| Compound | Space group | System | Method | Remark | Result |
|---|---|---|---|---|---|
| InGaZnO4 in a low-density amorphous state at 5.53 g/cm³ | - | O atom (bonded to 2 Ga and 1 Zn; 3.95 Å from the defect) at interstitial H (charge +1; as a hydroxyl; nearest metals Zn at 2.5 Å, In at 2.6 Å, Zn at 2.6 Å, Ga at 2.7 Å and Zn at 2.9 Å) | LAK on r²SCAN geometries | such values missed their lab check; a learned potential made the glass; the structure isn't a minimum in HSE06; includes a lasting rearrangement of the glass | quadrupole coupling C_Q of ¹⁷O 5.19 MHz |
| 2-atom In cluster on a single sheet of h-BN | - | lowest-lying isomer found, unreacted with the support | rev-vdW-DF2 | the same calculation in r2SCAN+rVV10 missed its lab check | binding energy per atom against isolated adatoms (positive if bound) 0.62 eV; energy to detach one atom as an isolated adatom 1.25 eV; binding energy per atom against free atoms (positive if bound) 0.92 eV |
| MeOH adsorbed on hydroxylated β-Ga2O3(010), with 5.8 terminal OH and 5.8 bridging OH per nm² | - | molecular adsorbate, areal density 0.73 nm⁻² | r²SCAN+rVV10 | - | net Bader charge on the adsorbate 0.04 e; vacuum level shift on adsorption -0.28 eV |
| a free-standing (110) film of 6 cation layers cut from tetragonal (P42/nmc) Hf0.5Zr0.5O2 | - | indexed on a 3.6 × 3.6 × 5.2 Å cell, Hf and Zr in alternate planes, with 1 × (O replaced by 2 F) on each face per 26 Å² cell | one-shot HSE06 on r²SCAN+rVV10 orbitals and geometries | not checked against measurements; it may have no barrier to the lower form; only metastable; the k-mesh can miss a band edge | ionisation energy (face with the higher vacuum level) 9.01 eV; ionisation energy (face with the lower vacuum level) 8.94 eV; electron affinity (face with the higher vacuum level) 3.43 eV; electron affinity (face with the lower vacuum level) 3.37 eV; calculated band gap (counting any surface states) 5.58 eV |
| non-crystalline In-Zn oxide of metal composition In:Zn = 5:1 | - | O atom (bonded to 3 In at 2.07 to 2.16 Å), defect-free, melt-quenched sample 2 | HSE06 on r²SCAN geometries | such values missed their lab check; a learned potential made the glass | quadrupole coupling C_Q of ¹⁷O 6.39 MHz |
| gaseous SiH2Me | - | name: dihydrido(methyl)silicon | B2GP-PLYP-D3(BJ)//ωB97X-D3(BJ) | - | adiabatic electron affinity 0.99 eV |
| TiSi2 | Fddd | interstitial F, under 1 bar each of HF and H2, if no compound forms | PBEsol on rescaled r²SCAN geometries | not checked against measurements | log10 of the solubility in F atoms per host atom (100 °C) -42.9; log10 of the solubility in F atoms per host atom (400 °C) -25.7; log10 of the solubility in F atoms per host atom (800 °C) -17.6 |
| gaseous Co(SiH3)(CO)3 | - | name: tricarbonyl(silyl)cobalt | ωB97M-V//ωB97X-D3(BJ) | - | ground-state spin multiplicity 1 |
| Ga-doped 3C-SiC (F-43m) with 3.7% of the C sites substituted (1.8×10²¹ cm⁻³) | - | periodic neutral impurities, r2SCAN lattice of the undoped host, spin-orbit coupling neglected | TASK on r²SCAN geometries | not checked against measurements | magnetic moment per dopant 0.86 μB; magnetic moment on Ga 0.22 μB; magnetic moment on Ga's neighbors 0.16 μB |
| amorphous SiO2 surface model (OH coverage = 4.1 nm⁻²) | - | band of the Si-O stretch of OH bonded to Si (mixed with the motion of the slab's own bonds; bend of OH bonded to Si; the higher in wavenumber of 2 such; 2 modes per cell) at the reacting site before the step O-H* + O-SiMe2(NMe2)* → (O)2SiMe2* + HNMe2 (earlier: SiMe2(NMe2)2 binds at O-H and loses NMe2 as HNMe2), supercell cross-section 1.5 nm² | GGA-PBEsol | such values missed their lab check in r2SCAN+rVV10; one small patch, and a learned potential made the glass | harmonic wavenumber (intensity-weighted mean) 984 cm-1 |
| Sb_5/NH-TiN(111) (full NH layer on the next N sites) | - | not reacted with the substrate | RPBE | the same calculation in r2SCAN+rVV10 missed its lab check; an idealized termination | energy of the heaped or upright form less the flat-lying form -0.13 eV |
| layered hexagonal (held flat) Al0.67Sc0.33N with B on 8.33% of the cation sites | - | clamped to the wurtzite phase's (0001) plane at -2% biaxial strain, one quasi-random Al28Sc16B4N48 cell | r²SCAN+rVV10 | the same calculation in HSE06 missed its lab check | calculated band gap (counting any defect levels) 2.23 eV |
| gas-phase dissociation SiMe2(SMe)⁻ → SiMe(SMe) + CH3⁻ | - | - | ωB97M-V//ωB97X-D3(BJ) | not checked against measurements | dissociation energy at 0 K 3.37 eV |
| calcium fluoride (CaF2) | Fm-3m | interstitial C, best-case growth conditions for incorporation, μ_C = 0 eV with the elemental standard state as zero | r²SCAN with HSE06 band edges | a lower state may be missing; the guest may have taken a host atom's site; an unsure finite-size correction; not checked against measurements | formation energy with Fermi level at valence band top (charge +4) -5.41 eV |
| 5-layer stack of WSe2 in AbA BcB CbC BaB AbA stacking | - | sites labeled bottom to top, uppercase for anions and lowercase for cations | optB86b-vdW | not checked against measurements | mean electrostatic potential at layer 2's atoms minus layer 1's (from the bottom) -40.3 mV; mean electrostatic potential at layer 3's atoms minus layer 2's (from the bottom) -1.6 mV; mean electrostatic potential at layer 4's atoms minus layer 3's (from the bottom) -49.2 mV; mean electrostatic potential at layer 5's atoms minus layer 4's (from the bottom) -9.8 mV |
| amorphous In-Ga-Zn oxide (In:Ga:Zn = 2:3:1) | - | In atom (with a share of the trapped electrons; neighbours O at 2.32, 2.38 and 2.38 Å; nearest metal In at 3.21 Å; 2.25 Å from the defect) at an O vacancy holding one H (charge -1; as H on metal; the missing O was bonded to 2 In and 1 Ga; nearest metals Ga at 1.8 Å, In at 2.2 Å, In at 2.2 Å, Ga at 3.4 Å and In at 3.5 Å) | r²SCAN | a learned potential made the glass; it may ionize in a larger cell; metals trap two of the electrons, and in HSE06 such forms are almost never as stable as charge +1; includes a lasting rearrangement of the glass | gain of s electrons in the atom's sphere (relative to the same atom without the defect) 0.39 |
| alpha-Al2O3 | R-3c | interstitial C, charge +4, no free-carrier scattering, 1e20 defects/cm³ | r²SCAN + T-matrix and Boltzmann transport | this method missed its lab check on dopants that give free carriers; the defect's scattering is probably a little low | lattice thermal conductivity at 300 K (perpendicular to c) 28.9 W/(m K); lattice thermal conductivity at 300 K (along c) 29.4 W/(m K) |
| silicon (Si) | - | interstitial C adjacent to a substitutional As atom, charge 0, spin 1/2, about Cs symmetry, nucleus: Si with 1 C at 1.85 Å and 3 Si at 2.35 to 2.44 Å, 1.85 Å from the atom with the most spin | DD-PBE0 on HSE06 geometries | sensitive to the k-mesh; the isotropic part lacks core polarization | isotropic ²⁹Si hyperfine coupling a 26.3 MHz; axial ²⁹Si hyperfine coupling b (A∥ = a + 2b) -0.44 MHz |
| gas-phase dissociative ionization e⁻ + SnH3(NHtBu) → SnH3 + NHtBu⁺ (rearranged) + 2 e⁻ | - | - | B2GP-PLYP-D3(BJ)//ωB97X-D3(BJ) | not checked against measurements | thermochemical threshold energy at 0 K 7.84 eV |
| gaseous SiCpCl | - | name: chloro(cyclopentadienyl)silicon | CCSD(T)//ωB97X-D3(BJ) | not checked against measurements | vertical ionization energy 9.02 eV; adiabatic ionization energy 8.15 eV; adiabatic electron affinity (the anion is rearranged) 0.55 eV; anion vertical detachment energy (the anion is rearranged) 1.29 eV |
| bare (110) face of molybdenum | - | tricarbonyl(cycloheptatriene)molybdenum adsorbed on a full inhibitor layer of aniline (bound by aniline → C6H6N* + ½ H2; 2.6 per nm²), 10 Pa gas pressure, 1.54 nm² cell | transition-state theory on r²SCAN+rVV10 | not checked against measurements; with estimated vibrations | log10 of the equilibrium fractional coverage by the intact molecule, ignoring reactions (250 °C) -7.7 |
| initially adsorbate-free Cu(110) slab with Cl added at an areal density of 1.4 nm⁻² | - | recoil ejection of Cl from the surface, chlorine at the very top of the slab, attached through 2 Cl–Cu bonds, recoiling perpendicularly outward, 0 K, 0.72 nm² cell | r²SCAN molecular dynamics | not checked against measurements; the fragment may still share charge with the slab where its flight was stopped | outward kinetic energy left to the Cl once it has escaped (estimated after a recoil of 4.014 eV) 0.12 eV |
| amorphous 4:1:1 indium-gallium-zinc oxide | - | O atom (bonded to 2 In, 1 Ga and 1 Zn; 3.26 Å from the defect) at interstitial H (charge +1; as a hydroxyl; nearest metals In at 2.7 Å, Ga at 2.7 Å, In at 2.7 Å, In at 2.8 Å and In at 2.9 Å) | r²SCAN | such values missed their lab check; a learned potential made the glass | quadrupole coupling C_Q of ¹⁷O 1.82 MHz; field-gradient asymmetry η 0.66 |
| wurtzite GaN | P63mc | interstitial Ti, in its lowest form at each charge | r²SCAN | not checked against measurements | relaxation volume (charge +2, Fermi level at the valence band top) 15.3 Å³; relaxation volume (charge +2, Fermi level at the conduction band bottom) 26.7 Å³; slope of the formation energy with tensile biaxial strain in the (001) plane (charge +2, Fermi level at the valence band top) -399 meV/%; slope of the formation energy with tensile strain under uniaxial stress along [100] (charge +2, Fermi level at the valence band top) -135 meV/% |